Task: estimate the DFT (r2SCAN) result for monoclinic Co2Ni4B (space group P21/c, monoclinic) (remark: the magnetic order is undecided).
Answer: magnetic moment 0.66 μB/atom

Task: estimate the DFT (r2SCAN) result for monoclinic RuCu (space group C2/m, monoclinic).
Answer: density 10.89 g/cm³, energy above competing phases 40 meV/atom, cohesive energy 5.06 eV/atom and states at Fermi level 0.57 per eV per atom

Task: estimate the r2SCAN+rVV10 result for Pb4OS3 (space group Pm-3m).
Answer: formation energy -0.62 eV/atom

Q: What does the RPA on formation and cohesion (on r2SCAN's orbitals) give for monoclinic Zr2TiO6 (space group C2/c, monoclinic)?
A: The cohesive energy by the RPA is 6.93 eV per atom.